Calculated properties

harmonic transition-state theory on RPBE//rev-vdW-DF2 gives the surface reaction CCO_ads → CO_ads + C<sub>ads</sub> over Ir(111) a log10 of the forward rate constant in s⁻¹ (200 °C) of 7.1, a log10 of the forward rate constant in s⁻¹ (300 °C) of 8.1, a log10 of the forward rate constant in s⁻¹ (400 °C) of 8.7 and a log10 of the backward rate constant in s⁻¹ (300 °C, per site at unit coverages) of 1.9. harmonic transition-state theory on optB88-vdW//rev-vdW-DF2 gives the CH<sub>3</sub>CO* fragmentation step giving CH<sub>3</sub>* + CO* on an Mo(111) slab (remark: the same calculation in rev-vdW-DF2 missed its lab check on barriers) a log10 of the forward rate constant in s⁻¹ (200 °C) of 6.5, a log10 of the forward rate constant in s⁻¹ (300 °C) of 7.7, a log10 of the forward rate constant in s⁻¹ (400 °C) of 8.6 and a log10 of the backward rate constant in s⁻¹ (300 °C, per site at unit coverages) of 3.8. harmonic transition-state theory on RPBE//rev-vdW-DF2 gives the bond-breaking step that turns adsorbed Ti(NH)F<sub>3</sub> into adsorbed TiNF<sub>3</sub> plus hydrogen adatom on N/Ti-terminated TiN(100) a log10 of the forward rate constant in s⁻¹ (200 °C) of -2.8, a log10 of the forward rate constant in s⁻¹ (300 °C) of -0.1, a log10 of the forward rate constant in s⁻¹ (400 °C) of 1.8 and a log10 of the backward rate constant in s⁻¹ (300 °C, per site at unit coverages) of 7.0. harmonic transition-state theory on rev-vdW-DF2 predicts that CH<sub>3</sub>NH<sub>2</sub>* → CH<sub>2</sub>NH<sub>2</sub>* + H* on W(110) (remark: this method missed its lab check on barriers) has a log10 of the forward rate constant in s⁻¹ (200 °C) of 6.2, a log10 of the forward rate constant in s⁻¹ (300 °C) of 7.2, a log10 of the forward rate constant in s⁻¹ (400 °C) of 8.0, a log10 of the backward rate constant in s⁻¹ (300 °C, per site at unit coverages) of 1.4 and a log10 of the reaction probability per collision from the gas (300 °C) of 0.0. harmonic transition-state theory on rev-vdW-DF2 gives the decomposition CH<sub>3</sub>N* → CH<sub>3</sub>* + N* over Ni-terminated δ-Ni<sub>2</sub>Si(100), indexed with b < a < c (remark: this method missed its lab check on barriers) a log10 of the forward rate constant in s⁻¹ (200 °C) of -1.1, a log10 of the forward rate constant in s⁻¹ (300 °C) of 1.4, a log10 of the forward rate constant in s⁻¹ (400 °C) of 3.2 and a log10 of the backward rate constant in s⁻¹ (300 °C, per site at unit coverages) of 4.0. harmonic transition-state theory on rev-vdW-DF2 predicts that the reaction CH3CH* → CH3C* + H* on Rh(211) (remark: this method missed its lab check on barriers) has a log10 of the forward rate constant in s⁻¹ (200 °C) of 11.6, a log10 of the forward rate constant in s⁻¹ (300 °C) of 11.8, a log10 of the forward rate constant in s⁻¹ (400 °C) of 11.9 and a log10 of the backward rate constant in s⁻¹ (300 °C, per site at unit coverages) of 5.9. harmonic transition-state theory on r2SCAN+rVV10//rev-vdW-DF2 predicts that the elementary step cyclo[CCHCHCHCHCH]* + O* -> cyclo[CCCHCHCHCH]* + OH* on the Ru(10-15) surface (remark: the same calculation in rev-vdW-DF2 missed its lab check on barriers) has a log10 of the forward rate constant in s⁻¹ (200 °C, per site at unit coverages) of -5.9, a log10 of the forward rate constant in s⁻¹ (300 °C, per site at unit coverages) of -2.6, a log10 of the forward rate constant in s⁻¹ (400 °C, per site at unit coverages) of -0.2 and a log10 of the backward rate constant in s⁻¹ (300 °C, per site at unit coverages) of 2.1. harmonic transition-state theory on r2SCAN+rVV10//rev-vdW-DF2 gives the reaction cyclo[C(CH2CH3)(SiH)CHCHCHCH]* → cyclo[C(CH2CH3)(Si)CHCHCHCH]* + H* on Ni/Si-terminated NiSi(010) (axes b < a < c) (remark: the same calculation in rev-vdW-DF2 missed its lab check on barriers) a log10 of the forward rate constant in s⁻¹ (200 °C) of 9.4, a log10 of the forward rate constant in s⁻¹ (300 °C) of 10.0, a log10 of the forward rate constant in s⁻¹ (400 °C) of 10.5 and a log10 of the backward rate constant in s⁻¹ (300 °C, per site at unit coverages) of 8.7. harmonic transition-state theory on rev-vdW-DF2 predicts that the bond-breaking step that turns adsorbed CH<sub>2</sub>C into adsorbed CHC plus hydrogen adatom on Si/Ti-terminated Ti<sub>5</sub>Si<sub>3</sub>(0001) (remark: this method missed its lab check on barriers; the program warned about an electronic state) has a log10 of the forward rate constant in s⁻¹ (200 °C) of 10.3, a log10 of the forward rate constant in s⁻¹ (300 °C) of 10.7, a log10 of the forward rate constant in s⁻¹ (400 °C) of 11.0 and a log10 of the backward rate constant in s⁻¹ (300 °C, per site at unit coverages) of -4.7. harmonic transition-state theory on rev-vdW-DF2 gives the reaction CH2* → CH* + H* on Ru/Si-terminated CsCl-type RuSi(110) (remark: this method missed its lab check on barriers) a log10 of the forward rate constant in s⁻¹ (200 °C) of 11.1, a log10 of the forward rate constant in s⁻¹ (300 °C) of 11.5, a log10 of the forward rate constant in s⁻¹ (400 °C) of 11.7 and a log10 of the backward rate constant in s⁻¹ (300 °C, per site at unit coverages) of 11.0. harmonic transition-state theory on rev-vdW-DF2 predicts that the SiHCH<sub>3</sub>* fragmentation step giving CH<sub>3</sub>* + SiH* on an Ni(111) slab (remark: this method missed its lab check on barriers) has a log10 of the forward rate constant in s⁻¹ (200 °C) of 1.6, a log10 of the forward rate constant in s⁻¹ (300 °C) of 3.5, a log10 of the forward rate constant in s⁻¹ (400 °C) of 4.8 and a log10 of the backward rate constant in s⁻¹ (300 °C, per site at unit coverages) of 7.6. harmonic transition-state theory on rev-vdW-DF2 gives the dissociation of adsorbed SiH<sub>3</sub>CH<sub>2</sub>CHCH<sub>2</sub> into adsorbed CH<sub>2</sub>CHCH<sub>2</sub> and SiH<sub>3</sub> on the Si-terminated NiSi<sub>2</sub>(111) surface (remark: this method missed its lab check on barriers) a log10 of the forward rate constant in s⁻¹ (200 °C) of 1.7, a log10 of the forward rate constant in s⁻¹ (300 °C) of 3.7, a log10 of the forward rate constant in s⁻¹ (400 °C) of 5.1, a log10 of the backward rate constant in s⁻¹ (300 °C, per site at unit coverages) of -0.1 and a log10 of the reaction probability per collision from the gas (300 °C) of -5.7. harmonic transition-state theory on rev-vdW-DF2 gives cleavage of adsorbed cyclo[CH(SiI<sub>3</sub>)CHCHCHCH] into adsorbed cyclopentadienyl and adsorbed SiI<sub>3</sub> on the Si-terminated TaSi<sub>2</sub>(10-12) surface (remark: this method missed its lab check on barriers) a log10 of the forward rate constant in s⁻¹ (200 °C) of 5.5, a log10 of the forward rate constant in s⁻¹ (300 °C) of 7.0, a log10 of the forward rate constant in s⁻¹ (400 °C) of 8.2, a log10 of the backward rate constant in s⁻¹ (300 °C, per site at unit coverages) of -0.8 and a log10 of the reaction probability per collision from the gas (300 °C) of -0.6. harmonic transition-state theory on r2SCAN+rVV10//rev-vdW-DF2 predicts that the decomposition of adsorbed CH<sub>3</sub>CHCH to adsorbed CH<sub>2</sub>CHCH and adsorbed H on the silicon-terminated (10-11) face of hexagonal MoSi<sub>2</sub> (remark: the same calculation in rev-vdW-DF2 missed its lab check on barriers) has a log10 of the forward rate constant in s⁻¹ (200 °C) of 0.4, a log10 of the forward rate constant in s⁻¹ (300 °C) of 2.5, a log10 of the forward rate constant in s⁻¹ (400 °C) of 4.1 and a log10 of the backward rate constant in s⁻¹ (300 °C, per site at unit coverages) of 1.0. harmonic transition-state theory on r2SCAN+rVV10//rev-vdW-DF2 gives the reaction Mo(N(CH3)2)4(NH2)* → Mo(N(CH3)2)4(NH)* + H* on Mo/N-terminated β-Mo2N(001) (remark: the same calculation in rev-vdW-DF2 missed its lab check on barriers; may include the slab's own magnetism) a log10 of the forward rate constant in s⁻¹ (200 °C) of -2.0, a log10 of the forward rate constant in s⁻¹ (300 °C) of 0.6 and a log10 of the forward rate constant in s⁻¹ (400 °C) of 2.5. harmonic transition-state theory on RPBE//rev-vdW-DF2 gives the reaction Ni(iPr-dad)* → Ni* + iPr-dad* on Al/Ni-terminated NiAl(110) (iPr-dad: 1,4-diisopropyl-1,4-diazabutadiene) (remark: only an estimate, as no saddle converged) a log10 of the forward rate constant in s⁻¹ (200 °C) of -2.1, a log10 of the forward rate constant in s⁻¹ (300 °C) of 0.3, a log10 of the forward rate constant in s⁻¹ (400 °C) of 1.9 and a log10 of the backward rate constant in s⁻¹ (300 °C, per site at unit coverages) of 9.4. harmonic transition-state theory on r2SCAN+rVV10//rev-vdW-DF2 gives SiClOCH(CH<sub>3</sub>)<sub>2</sub>(ads) → CH<sub>3</sub>CH(CH<sub>3</sub>)O(ads) + SiCl(ads) on C49-TiSi<sub>2</sub>(021) (Si termination, a < c < b) (remark: the same calculation in rev-vdW-DF2 missed its lab check on barriers) a log10 of the forward rate constant in s⁻¹ (200 °C) of 7.7, a log10 of the forward rate constant in s⁻¹ (300 °C) of 8.5, a log10 of the forward rate constant in s⁻¹ (400 °C) of 9.1 and a log10 of the backward rate constant in s⁻¹ (300 °C, per site at unit coverages) of 2.5. harmonic transition-state theory on optB88-vdW//rev-vdW-DF2 gives the reaction Sc(MeCp)2* → Sc(cyclo[C(CH2)CHCHCHCH])(MeCp)* + H* on Al/Sc-terminated Al3Sc(111) (remark: the same calculation in rev-vdW-DF2 missed its lab check on barriers) a log10 of the forward rate constant in s⁻¹ (200 °C) of 1.9, a log10 of the forward rate constant in s⁻¹ (300 °C) of 3.8, a log10 of the forward rate constant in s⁻¹ (400 °C) of 5.2 and a log10 of the backward rate constant in s⁻¹ (300 °C, per site at unit coverages) of 3.8. harmonic transition-state theory on rev-vdW-DF2 gives the reaction cyclo[CH2CH2CH2CH2CH2]* → cyclo[CH2CH2CH2CH2CH]* + H* on Al-terminated γ-TiAl(110) (remark: this method missed its lab check on barriers) a log10 of the forward rate constant in s⁻¹ (200 °C) of -1.6, a log10 of the forward rate constant in s⁻¹ (300 °C) of 0.8, a log10 of the forward rate constant in s⁻¹ (400 °C) of 2.4, a log10 of the backward rate constant in s⁻¹ (300 °C, per site at unit coverages) of 2.5 and a log10 of the reaction probability per collision from the gas (300 °C) of -11.8. harmonic transition-state theory on RPBE//rev-vdW-DF2 predicts that cyclopentadiene dehydrogenation (CpH* → (Cp)* + H*) on Si-terminated Mo<sub>3</sub>Si(110) has a log10 of the forward rate constant in s⁻¹ (200 °C) of 7.8, a log10 of the forward rate constant in s⁻¹ (300 °C) of 8.9, a log10 of the forward rate constant in s⁻¹ (400 °C) of 9.7, a log10 of the backward rate constant in s⁻¹ (300 °C, per site at unit coverages) of 9.3 and a log10 of the reaction probability per collision from the gas (300 °C) of -9.1. harmonic transition-state theory on rev-vdW-DF2 gives the reaction Al(CH3CH(CH2)CH3)2(EtCp)* → Al(CH3CH(CH2)CH3)(EtCp)* + CH3CH(CH2)CH3* on Al-terminated RuAl(100) (remark: this method missed its lab check on barriers) a log10 of the forward rate constant in s⁻¹ (200 °C) of 6.7, a log10 of the forward rate constant in s⁻¹ (300 °C) of 7.5, a log10 of the forward rate constant in s⁻¹ (400 °C) of 8.1, a log10 of the backward rate constant in s⁻¹ (300 °C, per site at unit coverages) of 7.4 and a log10 of the reaction probability per collision from the gas (300 °C) of 0.0. harmonic transition-state theory on RPBE//rev-vdW-DF2 predicts that CH<sub>3</sub>NH<sub>2</sub>* → CH<sub>2</sub>NH<sub>2</sub>* + H* on Si-terminated TiSi(210) (b < c < a) has a log10 of the forward rate constant in s⁻¹ (200 °C) of -1.4, a log10 of the forward rate constant in s⁻¹ (300 °C) of 0.9, a log10 of the forward rate constant in s⁻¹ (400 °C) of 2.6, a log10 of the backward rate constant in s⁻¹ (300 °C, per site at unit coverages) of 9.2 and a log10 of the reaction probability per collision from the gas (300 °C) of -9.3. harmonic transition-state theory on optB88-vdW//rev-vdW-DF2 predicts that the TaN(10-11) surface reaction Ta(NH<sub>2</sub>)F<sub>2</sub>* → Ta(NH<sub>2</sub>)F* + F* (ε phase, N-terminated slab) (remark: the same calculation in rev-vdW-DF2 missed its lab check on barriers) has a log10 of the forward rate constant in s⁻¹ (200 °C) of 8.0, a log10 of the forward rate constant in s⁻¹ (300 °C) of 8.9, a log10 of the forward rate constant in s⁻¹ (400 °C) of 9.5 and a log10 of the backward rate constant in s⁻¹ (300 °C, per site at unit coverages) of 5.1. harmonic transition-state theory on RPBE//rev-vdW-DF2 predicts that the reaction Ta(CH<sub>3</sub>)F<sub>4</sub>* + H* → TaF<sub>4</sub>* + CH<sub>4</sub>* on Al-terminated Al<sub>3</sub>Ta(110) (remark: a lower minimum lies just before the saddle) has a log10 of the forward rate constant in s⁻¹ (200 °C, per site at unit coverages) of 9.2, a log10 of the forward rate constant in s⁻¹ (300 °C, per site at unit coverages) of 9.9 and a log10 of the forward rate constant in s⁻¹ (400 °C, per site at unit coverages) of 10.3.